With DFT (r2SCAN), we obtain for a (031)-oriented surface of Cu2SnTe3 (copper tin telluride) [Imm2] a surface formation energy of 0.3 J/m². With r2SCAN+rVV10, we obtain for a (150)-oriented surface of TiMoB (titanium molybdenum boride) [Cmcm] a surface formation energy of 3.3 J/m². With DFT (r2SCAN), we obtain for Cu2SiTeS2(100) surface [Cmc2_1] a surface formation energy of 0.3 J/m². Calculations on the (100) surface of CdTiO3 [Pna21] with DFT (r2SCAN) yield a surface formation energy of 1.0 J/m². Calculations on Cu2ZnSnTeSe3(001) surface [Cm] with DFT (r2SCAN) yield a surface formation energy of 0.3 J/m². Calculations on ThCoBC(110) surface [P4/nmm] (without spin polarization) with DFT (r2SCAN) yield a surface formation energy of 1.6 J/m². With DFT-PBEsol, we obtain for a (201)-oriented surface of La3IrGe2 (lanthanum iridium germanide) [Pnma] a surface formation energy of 0.9 J/m². With r2SCAN+rVV10, we obtain for the (10-12) surface of CaCd2Sb2 [P-3m1] a surface formation energy of 0.6 J/m². Calculations on a (100)-oriented surface of LaSnO (lanthanum tin oxide) [P4/nmm] with DFT (r2SCAN) yield a surface formation energy of 0.7 J/m². With optB86b-vdW, we obtain for a (001)-oriented surface of TiTaSe4 (titanium tantalum selenide) [P2/m] a surface formation energy of 0.2 J/m². With DFT (r2SCAN), we obtain for a (120)-oriented surface of CdBeSe2 (cadmium beryllium selenide) [Pna2_1] a surface formation energy of 0.4 J/m². With DFT (r2SCAN), we obtain for a (110)-oriented surface of Ba2ScPaO6 (barium scandium protactinium oxide) [Fm-3m] a surface formation energy of 1.2 J/m². Calculations on the (111) surface of calcium ferrite-type CaAl2O4 [Pnma] with r2SCAN+rVV10 yield a surface formation energy of 2.0 J/m². Calculations on the (10-14) surface of Nb3Mo3Al2 [R32] with DFT (r2SCAN) yield a surface formation energy of 2.6 J/m². Calculations on a (110)-oriented surface of Nb4V2Si5 (niobium vanadium silicide) [Ibam] with DFT (r2SCAN) yield a surface formation energy of 2.0 J/m². With DFT (r2SCAN), we obtain for a (101)-oriented surface of tetra-auricupride (CuAu) a surface formation energy of 1.1 J/m². Calculations on Ag2HgGeSeS3(230) surface [Pc] with DFT (r2SCAN) (remark: perhaps lowered by a distortion) yield a surface formation energy of 0.2 J/m². With DFT (r2SCAN), we obtain for a (10-10)-oriented surface of Hf6Zr3N (hafnium zirconium nitride) [P6_3/mcm] a surface formation energy of 1.9 J/m². With DFT (r2SCAN), we obtain for Zr3GeN2(10-11) surface [P6_3/mmc] a surface formation energy of 1.7 J/m². With DFT (r2SCAN), we obtain for the (10-11) surface of Sr3Al2O6 [R-3] (remark: may be polar) a surface formation energy of 1.4 J/m². With DFT (r2SCAN), we obtain for the (11-20) surface of YPt2Al [P63/mmc] a surface formation energy of 1.6 J/m². With r2SCAN+rVV10, we obtain for the (110) surface of In4PbBi3 [I4/mcm] a surface formation energy of 0.6 J/m². Calculations on ZnGa2GeN4(103) surface [I-42m] with DFT (r2SCAN) yield a surface formation energy of 2.4 J/m². Calculations on CuAlTeS(11-1) surface [Cc] with r2SCAN+rVV10 yield a surface formation energy of 0.6 J/m².